Calculated properties

crystal  system  theory  remark  initial-state O 1s binding-energy shift (relative to its element's mean in the defect-free film) [eV]  initial-state O 1s binding-energy shift (relative to the same atom without the defect) [eV]
amorphous InGaZnO$_4$ (a-InGaZnO$_4$)  O atom (bonded to 1 In and 2 Ga; 3.09 Å from the defect) at an O vacancy holding one H (charge +1; as H on metal; the missing O was bonded to 3 In and 1 Ga; nearest metals In at 2.1 Å, In at 2.2 Å, Ga at 2.3 Å, In at 2.3 Å and Ga at 3.3 Å)  r2SCAN  not checked against measurements; a learned potential made the glass; without the cell's charged background, about 0.2 eV higher per unit of positive charge; with the core hole its sign may differ  0.36  0.11